Computed values

| compound | space group | system | functional | remark | density of states within about 0.4 eV of the Fermi level [states/eV per atom] |
|---|---|---|---|---|---|
| Ba₂LaYSe₄ | P2/m, monoclinic | neutral Y antisite on the Ba site (site 2 of 2), 32-atom host supercell | r2SCAN meta-GGA | - | 0.431 |
| 2H-NbSe₂ | - | Sb-on-Se substitution, substituted fraction x = 1/36 | r2SCAN+D3(BJ) | doubtful: the cells may differ in a second way, such as a distortion that only some of them made, so their differences needn't come from the stated change | 0.661 |